Crystal & Symmetry & System & Functional & E$_{vac}$ − E$_{F}$ [eV] \\
\hline
θ-CuGa$_{2}$(001) & #123 & 17.3 Å film & rSCAN & 4.90 \\